Computed values

We ran r2SCAN on a (0001)-oriented rhombohedral AlGaO2 surface in R-3m, rhombohedral (outermost layer half a layer of Ga, subsurface O) and found that its specific surface energy is 0.83 J/m².